Simulation summary

r2SCAN predicts that Cu3Ag (No. 12) has a free-carrier plasma frequency of 8.72 eV, a r.m.s. Fermi speed of 11.7 ×10⁵ m/s, an interconnect figure of merit ρλ of 7.64 ×10⁻¹⁶ Ω m², a minimum plasma frequency of 8.59 eV, a ħω_p (max) of 8.86 eV and a ρλ along the most favorable axis of 7.42 ×10⁻¹⁶ Ω m².